Calculated properties

According to optB88-vdW, AgSrO<sub>2</sub> (P4/mmm) has a density of states within about 0.4 eV of the Fermi level of 0.151 states/eV per atom.
At the DFT-r2SCAN level, W<sub>Hf</sub> in TaZrHf<sub>2</sub>Si<sub>2</sub> (Fmm2) (1 of 12 replaced) shows a density of states within about 0.4 eV of the Fermi level of 0.433 states/eV per atom.
According to r²SCAN+SOC, Nb<sub>Zr</sub> (site 1 of 4) in Zr<sub>5</sub>Te<sub>6</sub> (P-3m1) (1 of 15 replaced) has a density of states within about 0.4 eV of the Fermi level of 0.597 states/eV per atom.
According to r²SCAN+rVV10, Ga<sub>2</sub>MnSbO<sub>8</sub> (Cmmm) (remark: doubtful: the average over energy may be far from the value at the Fermi level itself, and can even change the other way) has a density of states within about 0.4 eV of the Fermi level of 0.257 states/eV per atom.
According to rMS-RPBEl, Sn<sub>In</sub> in In<sub>2</sub>PdRh (P4/mmm) (1 of 16 replaced) has a density of states within about 0.4 eV of the Fermi level of 0.457 states/eV per atom.
According to DFT-PBEsol, neutral Hf<sub>Sc</sub> in HfSc<sub>2</sub>B<sub>6</sub> (P6/mmm) (supercell size: 27 atoms) has a density of states within about 0.4 eV of the Fermi level of 0.225 states/eV per atom.
According to DFT-PBEsol, Zn incorporated on the Pt sublattice (Zn_{Pt}) in Al₂CuPtRu₂ (#123) (1 in 4) has a density of states within about 0.4 eV of the Fermi level of 0.794 states/eV per atom.
At the DFT-PBEsol level, a neutral H interstitial in NiCu3 (I4/mmm) (32-atom cell) shows a density of states within about 0.4 eV of the Fermi level of 0.547 states/eV per atom.